Calculated properties

m-hafnia, substitutional scandium on the hafnium site adjacent to substitutional nitrogen on the oxygen site, charge -1, spin 1/2, on the O site with 4 Hf at a mean 2.20 Å, about C1 symmetry, nucleus: O with 2 Hf at 2.04 to 2.10 Å and 1 Sc at 2.07 Å, 2.63 Å from the atom with the most spin, mean of 2 alike
functional: PBEsol on HSE06 geometries
remark: this charge is never the stable one; the sign means little, as η is near 1
¹⁷O NQCC: -1.01 MHz

monoclinic zirconium dioxide (P21/c), substitutional yttrium on the zirconium site adjacent to substitutional fluorine on the oxygen site, charge -1, spin 1/2, on the O site with 3 Zr at a mean 2.09 Å, about C1 symmetry, nucleus: O with 4 Zr at 2.14 to 2.30 Å, 2.14 Å from the atom with the most spin
functional: r²SCAN on HSE06 geometries
¹⁷O NQCC: 0.33 MHz
net unpaired spin inside the atomic Voronoi polyhedron: 0.070 electrons

corundum (aluminum oxide), interstitial ruthenium, charge -1, spin 1/2, about C1 symmetry, nucleus: O with 3 Al at 1.80 to 1.97 Å, 2.77 Å from the atom with the most spin
functional: r²SCAN on HSE06 geometries
remark: this charge is never the stable one
¹⁷O NQCC: 2.46 MHz
net unpaired spin inside the atomic Voronoi polyhedron: 0.070 electrons